Crystal	Symmetry	Case	Functional	Remark	Result
gas-phase dissociative electron attachment e⁻ + Hf(OtBu)4 → Hf(OtBu)3⁻ + OtBu	-	-	ωB97M-V//ωB97X-D3(BJ)	not checked against measurements	reaction threshold energy from thermochemistry at 0 K 4.91 eV
Nb	Im-3m	Nb migration by the vacancy mechanism, self-diffusion	DFT (r2SCAN)	-	Q with thermal equilibrium vacancies 3.34 eV
pseudomorphic Co on bare cubic TaN(100)	-	1 monolayer	r2SCAN+rVV10	depends on the slab's thickness, as the crystal is unstable; includes a change of the substrate itself; a soft, vacancy-free slab, unlike the real crystal; the slab's layers can slide, which moves energies by 0.2 eV	workfunction 4.49 eV; nearest-neighbor distance from the first layer to substrate N 2.00 Å; average Bader charge of the first-layer atoms -0.07 e; magnitude of the Hirshfeld spin population N↑ − N↓ per atom in the top layer 1.56 μB; d-band center of the top layer relative to the Fermi level -1.25 eV
amorphous-phase InGaZnO₄	-	O atom (neighbours Ga at 1.86 Å (which has 4 O), Ga at 1.92 Å (5 O), Zn at 2.20 Å (5 O), In at 2.22 Å (6 O)), defect-free, quenched sample 3, 1 eV broadening, energy scale calibrated to ZnO's measured peak	r2SCAN with half a core hole	not checked against measurements; a learned potential made the glass	maximum cross-section σ_max of the 1st of 3 O K-edge absorption peaks 1.28 Mb; O K-edge absorption cross section at the 2nd of 3 peaks 1.22 Mb; O K-edge absorption cross section at the 3rd of 3 peaks 0.58 Mb